Simulation summary

RPBE ΔSCF on r²SCAN+rVV10 geometries gives a surface Mo atom (bonded to 2 O and 10 Mo, and to F of the adsorbate; 1.1 Å below the adsorbate-free surface's top heavy atom; one of 3 alike) beside reacted SF6 (split into F3S (on O) and 3 × F (on Mo)) on Mo(110) slab with a p(2×1) array of O adatoms in threefold-coordinated hollows (½ monolayer) (coverage 0.89 per nm²) (remark: its lab check passed, but had no case like this; other products may be lower) an EB(Mo 3d5/2) (EF = 0, calibrated to one experimental line) of 228.42 eV and a XPS chemical shift of Mo 3d5/2 from the substrate component of 0.52 eV.